First-principles data

The Ca_Hf-Cu_i associate in baddeleyite-type hafnium dioxide (charge 0, spin 1/2, about C1 symmetry, nucleus: O with 1 Cu at 1.90 Å, 2 Hf at 2.06 to 2.14 Å and 1 Ca at 2.33 Å, 1.9 Å from the atom with the most spin) was studied in HSE06 hybrid DFT, where its principal component of A(¹⁷O) with the smallest absolute value equals -29.0 MHz, its intermediate-magnitude principal value of the ¹⁷O hyperfine tensor equals -29.4 MHz, its ¹⁷O principal hyperfine coupling constant (largest in magnitude) equals -73.4 MHz and its core correction A1c to the ¹⁷O Fermi-contact hyperfine coupling equals 11.4 MHz. Interstitial Ni in alpha-Al2O3 (space group R-3c) (charge +2, spin 1, about S6 symmetry, nucleus: O with 4 Al at 1.90 to 2.08 Å and 1 Ni at 1.97 Å, 1.97 Å from the atom with the most spin, mean of 6 alike) was studied in HSE06 hybrid DFT, where its principal component of A(¹⁷O) with the smallest absolute value equals -13.9 MHz, its intermediate-magnitude principal value of the ¹⁷O hyperfine tensor equals -14.0 MHz, its ¹⁷O principal hyperfine coupling constant (largest in magnitude) equals -34.2 MHz and its core correction A1c to the ¹⁷O Fermi-contact hyperfine coupling equals 4.42 MHz. Within HSE06 hybrid DFT, the La_Zr-Ta_Zr associate in m-zirconium oxide (charge -1, spin 1/2, about C1 symmetry, nucleus: O with 3 Zr at 2.09 to 2.36 Å, 1 Ta at 2.23 Å and 1 O at 2.39 Å, 2.23 Å from the atom with the most spin) is found to have a principal component of A(¹⁷O) with the smallest absolute value of 2.61 MHz, an intermediate-magnitude principal value of the ¹⁷O hyperfine tensor of 4.55 MHz, a ¹⁷O principal hyperfine coupling constant (largest in magnitude) of -6.28 MHz and a core correction A1c to the ¹⁷O Fermi-contact hyperfine coupling of 1.05 MHz.